DFT results

1. hexagonal Pd-Cu compound Pd$_5$Cu$_3$ (P6$_3$/mcm, No. 193): r2SCAN+D3(BJ)-ATM DOS near E$_F$ (about ±0.4 eV) 1.029 states/eV per atom, energy difference ΔE with respect to the P4/mmm phase 125.2 meV per atom
2. Pd5AuGe3 (P63/mcm), at 2.5 GPa: r²SCAN DOS near E$_F$ (about ±0.4 eV) 0.414 states/eV per atom